Simulation summary

Calculations on a freestanding sheet of tin(IV) selenide (SnSe₂) with PBE (remark: without LO-TO splitting) yield a highest phonon wavenumber at q = 0 (without LO–TO splitting) of 250 cm-1. With WC, we obtain for MoTaS₂Se₂ (space group P3m1, trigonal) (at the lattice parameters of MoReS₂Se₂) a DOS within ~0.2 eV of E_F of 0.449 states/eV per atom.